DFT results

We ran r2SCAN+rVV10 on Eu1 H1 I1 S1 (space group P6₃mc, #186) and found that its quadrupole coupling size (H) is 0.153 MHz, its highest NQR line (H) is 0.115 MHz, its field gradient Vzz (S) is 15.8 ×10²¹ V/m², its field gradient's asymmetry (S) is 0.00, its quadrupole coupling size (S) is 26.5 MHz and its highest NQR line (S) is 13.2 MHz.